Simulation summary

Q: What does PET-OMat-S (machine-learned potential) give for S1 Se1 Te2 Zn4 (P1)?
A: The S-wave velocity of the polycrystalline material is 2.193 km/s and the θD from elastic constants is 247.2 K.

Task: estimate the DFT (LDA) result for cuprite-type silver oxide.
Answer: C44 -4.23 GPa